Computed values

r2SCAN gives AuFe2KNaO3 in C2, monoclinic a maximum atomic magnetic moment μ_max of 3.51 Bohr magnetons, a μ0M of 0.07 T, an absolute spin polarisation at the Fermi level of 26 % and a ferromagnetic stabilization energy relative to the lowest competing magnetic order of -203 meV per magnetic atom.
r2SCAN+U gives CuMn2O6Pb in Cmmm, orthorhombic a maximum atomic magnetic moment μ_max of 2.82 Bohr magnetons, a μ0M of 0.53 T, an absolute spin polarisation at the Fermi level of 99 % and a ferromagnetic stabilization energy relative to the lowest competing magnetic order of -39 meV per magnetic atom.
r2SCAN gives Sc2HgAl in Fm-3m a maximum atomic magnetic moment μ_max of 0.07 Bohr magnetons, a μ0M of 0.03 T, an absolute spin polarisation at the Fermi level of 16 % and a ferromagnetic stabilization energy relative to the lowest competing magnetic order of 0.0 meV per magnetic atom.
r2SCAN gives MgCdFe2S5 in P3m1 a maximum atomic magnetic moment μ_max of 3.47 Bohr magnetons, a μ0M of 0.00 T and a ferromagnetic stabilization energy relative to the lowest competing magnetic order of -340 meV per magnetic atom.
r2SCAN gives Sc5Pt2In4 in Pbam (remark: the magnetic order is undecided) a maximum atomic magnetic moment μ_max of 0.21 Bohr magnetons, a μ0M of 0.02 T and an absolute spin polarisation at the Fermi level of 6 %.
r2SCAN+U predicts that MnNa2O3 in Fddd, orthorhombic has a maximum atomic magnetic moment μ_max of 2.70 Bohr magnetons, a μ0M of 0.00 T and a ferromagnetic stabilization energy relative to the lowest competing magnetic order of -8 meV per magnetic atom.
PBE gives La3Mn2Ta2O12 in P1 a maximum atomic magnetic moment μ_max of 3.64 Bohr magnetons, a μ0M of 0.01 T, an absolute spin polarisation at the Fermi level of 8 % and a ferromagnetic stabilization energy relative to the lowest competing magnetic order of -10 meV per magnetic atom.
r2SCAN predicts that MnPt7 in Fm-3m, cubic has a maximum atomic magnetic moment μ_max of 4.20 Bohr magnetons, a μ0M of 0.00 T, an absolute spin polarisation at the Fermi level of 0.0 % and a ferromagnetic stabilization energy relative to the lowest competing magnetic order of -46 meV per magnetic atom.
PBE gives GdAu4Si2 in Cmmm a maximum atomic magnetic moment μ_max of 6.93 Bohr magnetons, a μ0M of 0.00 T, an absolute spin polarisation at the Fermi level of 0.0 % and a ferromagnetic stabilization energy relative to the lowest competing magnetic order of -3 meV per magnetic atom.
r2SCAN predicts that Ba3Fe2O9Ti in P3m1, trigonal (remark: the magnetic order is undecided) has a maximum atomic magnetic moment μ_max of 3.65 Bohr magnetons, a μ0M of 0.50 T and a ferromagnetic stabilization energy relative to the lowest competing magnetic order of 0.9 meV per magnetic atom.
PBEsol gives Ge4Rh4U3 in Immm, orthorhombic a maximum atomic magnetic moment μ_max of 1.76 Bohr magnetons, a μ0M of 0.00 T, an absolute spin polarisation at the Fermi level of 0.0 % and a ferromagnetic stabilization energy relative to the lowest competing magnetic order of -5 meV per magnetic atom.
r2SCAN gives Cr3KS4Se in C2/m, monoclinic a maximum atomic magnetic moment μ_max of 2.80 Bohr magnetons, a μ0M of 0.39 T and a ferromagnetic stabilization energy relative to the lowest competing magnetic order of -34 meV per magnetic atom.